{"compound": "tetragonal V₂CoIrSi₂", "space_group": "P-4m2", "method": "r2SCAN", "remark": "doubtful", "mean electron effective mass [electron masses]": 0.37}
{"compound": "trigonal RbLiMoO₄", "space_group": "P31c", "system": "+1% biaxial strain in the (0001) plane, other dimensions held", "method": "r2SCAN", "remark": "doubtful", "mean electron effective mass [electron masses]": 4.40}